transition-state theory on HSE06-D3(BJ)//r2SCAN+rVV10 predicts that the reaction O-H* + Ru(cymene)(chd) → O-Ru(cymene)(chd·H)* (Ru(cymene)(chd) = (1,3-cyclohexadiene)(p-cymene)ruthenium) at a full inhibitor layer of (dimethylamino)trimethylsilane (bound by SiMe3(NMe2) + H* → SiC3H9* + C2H7N; 2.8 per nm²) on a-SiO$_2$ with a surface OH coverage of 4.1 per nm² (supercell area 1.45 nm², p$_{gas}$ = 10 Pa) (remark: not checked against measurements; a spectator ligand has slipped on or left its metal; one patch of a glass that a learned potential made; the slab has a lower form; with estimated vibrations) has a Arrhenius activation energy of the reaction from the adsorbed state (250 °C) of 3.32 eV, a log10 of the rate constant of the reaction from the adsorbed state in s⁻¹ (250 °C) of -20.0, a log10 of the reverse rate constant in s⁻¹ (250 °C) of 3.3 and a log10 of the forward rate per site in s⁻¹, ignoring the reverse reaction (250 °C) of -28.9.
transition-state theory on HSE06-D3(BJ)//r2SCAN+rVV10 predicts that the reaction N-H* + SiMe2(NMe2)2 → N-SiMe2(NMe2)* + HNMe2 (SiMe2(NMe2)2 = bis(dimethylamino)dimethylsilane) on amorphous Si3N4 with 4.3 NH2 and 4.3 NH per nm² (1.16 nm² cell, gas at 10 Pa) (remark: r2SCAN+rVV10 missed its lab check on sticking probabilities; its edge-sharing tetrahedra may be unusually reactive; one patch of a glass that a learned potential made; the slab has a lower form) has a Arrhenius activation energy of the reaction from the adsorbed state (250 °C) of 1.42 eV, a log10 of the rate constant of the reaction from the adsorbed state in s⁻¹ (250 °C) of -2.4, a log10 of the reverse rate constant in s⁻¹ (250 °C) of -5.4 and a log10 of the reaction probability per collision (250 °C) of -13.8.
transition-state theory on r2SCAN+rVV10 gives the reaction [C4H9S]* + HfI4 → I* + [C4H9S]HfI3 at a full inhibitor layer of butanethiol (bound by BuSH → C4H9S* + ½ H2; 5.7 per nm²) on bare Ru(0001) (1.57 nm² cell, gas at 10 Pa) (remark: not checked against measurements; a higher saddle may lie on the way; an inhibitor lifts off the surface, over an unknown barrier; from a constrained structure, not a true saddle; includes a rearrangement of the surface; the top may be a constrained point on the way into the layer; with estimated vibrations) a Arrhenius activation energy of the reaction from the adsorbed state (250 °C) of 2.39 eV, a log10 of the prefactor of the reaction from the adsorbed state in s⁻¹ (250 °C) of 12.4, a log10 of the rate constant of the reaction from the adsorbed state in s⁻¹ (250 °C) of -10.7, a log10 of the reverse rate constant in s⁻¹ (250 °C) of -10.7 and a log10 of the reaction probability per collision (250 °C) of -25.1.
transition-state theory on r2SCAN+rVV10 predicts that the reaction [C5H7O2]* + HfCp(NMe2)3 → NMe2* + [C5H7O2]Hf(C5H5)(NMe2)2* (HfCp(NMe2)3 = (cyclopentadienyl)tris(dimethylamido)hafnium) at a full inhibitor layer of acetylacetone (enol) (bound by Hacac → C5H7O2* + ½ H2; 2.7 per nm²), less one molecule per cell, on bare Cu(111) slab (supercell area 1.48 nm², p$_{gas}$ = 10 Pa) (remark: not checked against measurements; an unconfirmed saddle; with estimated vibrations) has a Arrhenius activation energy of the reaction from the adsorbed state (250 °C) of 0.88 eV, a log10 of the prefactor of the reaction from the adsorbed state in s⁻¹ (250 °C) of 9.8, a log10 of the rate constant of the reaction from the adsorbed state in s⁻¹ (250 °C) of 1.3 and a log10 of the forward rate per site in s⁻¹, ignoring the reverse reaction (250 °C) of -3.8.
transition-state theory on r2SCAN+rVV10 gives the reaction O-H* + Mo(PhEt)2 → O-Mo(PhEt)(PhEt·H)* (Mo(PhEt)2 = bis(ethylbenzene)molybdenum) on a-Al$_2$O$_3$ with a surface OH coverage of 7.2 per nm² (supercell area 2.22 nm², p$_{gas}$ = 10 Pa) (remark: this method missed its lab check on sticking probabilities; a lower path may exist; one patch of a glass that a learned potential made; other bonds change too; the slab has a lower form) a Arrhenius activation energy of the reaction from the adsorbed state (250 °C) of 1.30 eV, a log10 of the prefactor of the reaction from the adsorbed state in s⁻¹ (250 °C) of 12.0, a log10 of the rate constant of the reaction from the adsorbed state in s⁻¹ (250 °C) of -0.6, a log10 of the reverse rate constant in s⁻¹ (250 °C) of 2.8 and a log10 of the forward rate per site in s⁻¹, ignoring the reverse reaction (250 °C) of -4.8.
transition-state theory on optB88-vdW//r2SCAN+rVV10 predicts that the reaction [C2H3O2]* + Mo(MeCp)(CO)2(NO) → [C2H3O2]Mo(MeCp)(CO)(NO)* + CO (Mo(MeCp)(CO)2(NO) = dicarbonyl(methylcyclopentadienyl)(nitrosyl)molybdenum) at a full inhibitor layer of acetic acid (bound by AcOH → C2H3O2* + ½ H2; 7.4 per nm²) on bare W(110) slab (supercell area 1.48 nm², p$_{gas}$ = 10 Pa) (remark: not checked against measurements; an unconfirmed saddle; with estimated vibrations) has a Arrhenius activation energy of the reaction from the adsorbed state (250 °C) of 1.63 eV, a log10 of the rate constant of the reaction from the adsorbed state in s⁻¹ (250 °C) of -6.8, a log10 of the reverse rate constant in s⁻¹ (250 °C) of 9.1 and a log10 of the reaction probability per collision (250 °C) of -19.5.